Calculated properties

r2SCAN-D4/SMD//B3LYP-D4 run on H3PO4-induced Ge-Ge bond breaking in GeH2(GeH3)-GeH3 (a germanium cluster model) in water, 3 extra explicit H2O, [etchant] = 1 M, direct route, no adduct (remark: this method missed its lab check; the change with temperature is unreliable; ωB97M-V's barriers for Ge and SiGe are far above those from measured etch rates) finished: log10 of the Eyring rate per bond in s⁻¹ (80 °C, 1 mol/L of etchant) = -13.3, log10 of the Eyring rate per bond in s⁻¹ (160 °C, 1 mol/L of etchant) = -10.3